Task: estimate the DFT-HSE06 result for the (110) facet of ordered Mg₀.₅Cd₀.₂₅Zn₀.₂₅S in #121 (terminated by S over 2 Mg, from the bulk band edges).
Answer: conduction band minimum below the vacuum level 3.31 eV

Q: What does DFT-HSE06 give for the (110) facet of Cl11 Cs1 Hg5 in #12 (terminated by Cl over HgCl, from the bulk band edges)?
A: The conduction band minimum below the vacuum level is 4.13 eV.

Q: What does DFT-HSE06 give for the (001) surface of Na3MgHP2O8 in P-1 (ending in half a plane of NaH over O, from the bulk band edges)?
A: The conduction band minimum below the vacuum level is 0.00 eV.

Task: estimate the DFT-r2SCAN result for the (100) facet of F5 Sb1 Sr1 in #57 (terminated by 2 F over Sb, from the bulk band edges).
Answer: conduction band minimum below the vacuum level 2.08 eV

Q: What does r²SCAN+rVV10 give for the (10-2) surface of NaBC6H3F5 in P21 (ending in F over H, from the bulk band edges)?
A: The conduction band minimum below the vacuum level is 2.25 eV.

Task: estimate the DFT-HSE06 result for the (001) surface of In2O(PO4) in P-1 (ending in O over In and In, from the bulk band edges).
Answer: conduction band minimum below the vacuum level 2.79 eV

Q: What does DFT-HSE06 give for the (110) facet of F1 Na1 O4 P1 Y1 in #12 (terminated by F over O, from the bulk band edges)?
A: The conduction band minimum below the vacuum level is 0.42 eV.

Q: What does DFT-r2SCAN give for the (100) surface of Pr(HF)(BF4)2F in P21/m (ending in F (out of F3B) over F, B (out of FB), 2 F, F (out of FB), F2B (out of F3B) and Pr, from the bulk band edges) (remark: 4f levels left out)?
A: The conduction band minimum below the vacuum level is 2.86 eV.

Task: estimate the DFT-HSE06 result for the (100) facet of Hf1 Mg6 S8 in #225 (terminated by Mg₄S₄ over Mg₂HfS₄, from the bulk band edges).
Answer: conduction band minimum below the vacuum level 2.71 eV

Q: What does DFT-HSE06 give for the (001) facet of monoclinic CoC₂O₄·2H₂O (terminated by 2 O over CH₂, pattern: 1 of 2 that end so, from the bulk band edges)?
A: The conduction band minimum below the vacuum level is 4.22 eV.

Q: What does r²SCAN+rVV10 give for the (0001) facet of Al3 Ba3 P5 in #167 (terminated by 3 Ba over 3 P, from the bulk band edges)?
A: The conduction band minimum below the vacuum level is 1.90 eV.

Q: What does DFT-HSE06 give for the (011) facet of calcium pyroselenite in #61 (terminated by a half-occupied layer of O over a half-occupied layer of O and Se, from the bulk band edges)?
A: The conduction band minimum below the vacuum level is 2.19 eV.

Q: What does r²SCAN+U give for the (001) surface of CsMnF4 in P4/n (ending in half a plane of Cs over Cs, from the bulk band edges)?
A: The conduction band minimum below the vacuum level is 2.88 eV.

Q: What does DFT-HSE06 give for the (010) surface of K2SrCu(NO2)6 in Fmmm (ending in 2 O over SrCuN4O4, from the bulk band edges)?
A: The conduction band minimum below the vacuum level is 3.76 eV.

Task: estimate the DFT-r2SCAN result for the (101) surface of BaGe2 in Pnma (ending in Ge over BaGe3, from the bulk band edges).
Answer: conduction band minimum below the vacuum level 2.99 eV

Q: What does DFT-r2SCAN give for the (013) facet of monoclinic yttrium oxytungstate (terminated by a half-occupied layer of O over O, from the bulk band edges)?
A: The conduction band minimum below the vacuum level is 3.29 eV.

Q: What does DFT-HSE06 give for the (601̄) facet of Cu1 Mg4 O5 in #12 (terminated by Cu1 Mg4 O5 over Cu1 Mg4 O5, from the bulk band edges)?
A: The conduction band minimum below the vacuum level is 1.74 eV.

Q: What does DFT-r2SCAN give for the (100) facet of Cl2 Cu2 O5 Te2 in #81 (terminated by a half-occupied layer of O over Cl, from the bulk band edges)?
A: The conduction band minimum below the vacuum level is 5.74 eV.

Q: What does DFT-HSE06 give for the (213̄4) facet of Ca1 O2 V1 in #166 (terminated by Ca1 O2 V1 over Ca1 O2 V1, from the bulk band edges)?
A: The conduction band minimum below the vacuum level is -0.57 eV.

Q: What does r²SCAN+rVV10 give for the (100) facet of Ca1 La2 Se4 in #122 (terminated by a half-occupied layer of Se over 2 Ca, from the bulk band edges)?
A: The conduction band minimum below the vacuum level is 2.78 eV.

Q: What does DFT-HSE06 give for the (001) facet of As4 Be1 Sn2 Zn1 in #82 (terminated by a half-occupied layer of As over ZnSn, from the bulk band edges)?
A: The conduction band minimum below the vacuum level is 4.08 eV.

Q: What does DFT-r2SCAN give for the (110) surface of Ca2AlTiSi2O9F in P1 (ending in 2 O over 2 O and Ca2AlTiSi2OF, from the bulk band edges)?
A: The conduction band minimum below the vacuum level is 3.67 eV.

Task: estimate the r²SCAN+rVV10 result for the (010) facet of C₂₈H₂₂CuN₈O₆ in #2 (terminated by H over O (out of CHO), H, a half-occupied layer of H, H, 2 N, C, CH (out of CHO) and O, from the bulk band edges).
Answer: conduction band minimum below the vacuum level 3.86 eV

Q: What does DFT-r2SCAN give for the (111̄) facet of pentavanadium octasulfide in #12 (terminated by S over S and V, from the bulk band edges)?
A: The conduction band minimum below the vacuum level is 5.40 eV.

Q: What does DFT-HSE06 give for the (101) facet of Cl12 Cs4 Sb1 Tl1 in #141 (terminated by Cl (out of SbCl₃) over a half-occupied layer of Cl, 2 Cs, TlCl₃ (out of TlCl₄) and Cs₂Cl₂, from the bulk band edges)?
A: The conduction band minimum below the vacuum level is 5.38 eV.

Q: What does DFT-HSE06 give for the (10-1) surface of C26H28CdN4O8 in P-1 (ending in H (out of HO) over H (out of CH3), C, CH, C (out of CH), H (out of CH), C, CH2 (out of CH3), O, H, CH, O (out of HO) and CH4N, from the bulk band edges)?
A: The conduction band minimum below the vacuum level is 2.22 eV.

Q: What does DFT-r2SCAN give for the (100) facet of F1 Li1 N8 Si4 Sr4 in #104 (terminated by SrSi over N, from the bulk band edges)?
A: The conduction band minimum below the vacuum level is 0.21 eV.

Q: What does DFT-HSE06 give for the (101̄4) facet of Rb1 Se2 Tb1 in #166 (terminated by Se over RbTb, from the bulk band edges) (remark: 4f levels left out)?
A: The conduction band minimum below the vacuum level is 2.37 eV.

Q: What does r²SCAN+rVV10 give for the (011̄8) facet of ordered Mg₀.₅Hg₀.₅Te in #160 (terminated by MgTe (out of MgHgTe₂) over MgHgTe₂, from the bulk band edges)?
A: The conduction band minimum below the vacuum level is 5.02 eV.

Q: What does r²SCAN+U give for the (111) facet of Ba2 Co1 O6 U1 in #225 (terminated by a half-occupied layer of Co over BaO₃, from the bulk band edges)?
A: The conduction band minimum below the vacuum level is 2.68 eV.

Q: What does r²SCAN+U give for the (0001) facet of Cr1 O6 Tb1 Te1 in #163 (terminated by a half-occupied layer of Tb over 3 O, from the bulk band edges) (remark: 4f levels left out)?
A: The conduction band minimum below the vacuum level is 3.83 eV.

Q: What does DFT-r2SCAN give for the (001) facet of K1 O8 Pr1 S2 in #2 (terminated by O over SO and O, from the bulk band edges) (remark: 4f levels left out)?
A: The conduction band minimum below the vacuum level is 2.30 eV.